compound & case & method & remark & O-H stretching frequency in the harmonic approximation [cm⁻¹] & bond length d(O-H) [Å] & q$_{Bader}$(H) [e] \\
\hline
H at an interstitial site in amorphous In-Sn-Zn oxide (In:Sn:Zn = 4:1:1 at. ratio) & charge +1, as a hydroxyl whose O is bonded to Zn at 2.04 Å, In at 2.21 Å, In at 2.30 Å, with the next O 1.58 Å from H & DFT-r2SCAN & a learned potential made the glass; this method's wavenumbers just missed their lab check & 2736 & 1.016 & 0.62 \\
H at an interstitial site in amorphous In-Al-Zn oxide (In:Al:Zn = 3:1:2 at. ratio) & charge +1, as a hydroxyl whose O is bonded to Zn at 1.99 Å, Zn at 2.06 Å, In at 2.35 Å, with the next O 1.92 Å from H & DFT-r2SCAN & a learned potential made the glass; this method's wavenumbers just missed their lab check & 3351 & 0.984 & 0.60 \\
interstitial H in amorphous In-Hf-O with an In/Hf atomic ratio of 5/1 & charge -1, as a hydroxyl whose O is bonded to In at 2.19 Å, In at 2.21 Å, In at 2.22 Å, with the next O 1.54 Å from H & DFT-r2SCAN & a learned potential made the glass; this method's wavenumbers just missed their lab check & 2346 & 1.037 & 0.62 \\
interstitial H in amorphous In2O3 (in cells of 150 atoms) & charge -1, as a hydroxyl whose O is bonded to In at 2.09 Å, In at 2.16 Å, with the next O 2.25 Å from H & DFT-r2SCAN & a learned potential made the glass; this method's wavenumbers just missed their lab check & 3701 & 0.968 & 0.58 \\
interstitial H in amorphous In-Sb oxide (In:Sb = 5:1) & charge +1, as a hydroxyl whose O is bonded to In at 2.09 Å, Sb at 2.13 Å, with the next O 1.79 Å from H & DFT-r2SCAN & a learned potential made the glass; this method's wavenumbers just missed their lab check & 3218 & 0.991 & 0.63 \\
interstitial hydrogen in amorphous SnO$_{2}$ & charge -1, as a hydroxyl whose O is bonded to Sn at 2.08 Å, Sn at 2.12 Å, with the next O 1.58 Å from H & DFT-r2SCAN & a learned potential made the glass; this method's wavenumbers just missed their lab check & 2739 & 1.015 & 0.67 \\
interstitial H in amorphous In-Zn oxide (In:Zn = 1:3) & charge +1, as a hydroxyl whose O is bonded to Zn at 1.94 Å, In at 2.07 Å, with the next O 1.65 Å from H & DFT-r2SCAN & a learned potential made the glass; this method's wavenumbers just missed their lab check & 2983 & 1.001 & 0.62 \\
H at an interstitial site in amorphous In-Sn-Zn oxide (In:Sn:Zn = 3:1:2 at. ratio) & charge +1, as a hydroxyl whose O is bonded to Zn at 2.08 Å, Zn at 2.09 Å, In at 2.17 Å, with the next O 1.67 Å from H & DFT-r2SCAN & a learned potential made the glass; this method's wavenumbers just missed their lab check & 2859 & 1.010 & 0.62 \\